DFT results

| compound | case | functional | remark | result |
|---|---|---|---|---|
| amorphous Ga-Zn-O with Ga:Zn = 1:2 | nearest metal to an H on metal at an O vacancy holding one H (charge +1) | r2SCAN ΔSCF | not checked against measurements; a learned potential made the glass; some sites include a lasting rearrangement of the glass | 1-sigma scatter of the Ga 2p core-electron binding energy shift (ΔCEBE) across 16 sites where the atom concerned is gallium 0.24 eV; 1-sigma scatter of the Zn 2p core-electron binding energy shift (ΔCEBE) across 5 sites where the atom concerned is zinc 0.21 eV |
| a-In–Ga–Zn–O with cation ratio In:Ga:Zn = 1:2:1 | nearest metal to an H on metal at an O vacancy holding one H (charge -1; with two electrons trapped on metals) | r2SCAN ΔSCF | not checked against measurements; a learned potential made the glass; some sites may ionize in a larger cell; some sites aren't minima in HSE06; some sites include a lasting rearrangement of the glass; most sites are probably less stable than at charge +1 | 1-sigma scatter of the Ga 2p core-electron binding energy shift (ΔCEBE) across 15 sites where the atom concerned is gallium 0.27 eV |